First-principles data

MS1 predicts that orthorhombic ZnAlGaSe$_2$S$_2$ [P222] has an alloy formation enthalpy from the P$\bar{4}$2m parent compounds ZnGa$_2$Se$_2$S$_2$ and ZnAl$_2$Se$_2$S$_2$ of 1.121 meV/atom. HSE06 predicts that orthorhombic MoMn$_2$B$_4$ (100) [Immm] (thickness t = 7.5 Å) (remark: doubtful: it includes the strain energy of another functional's geometry) has a specific surface energy of 2.83 J m⁻².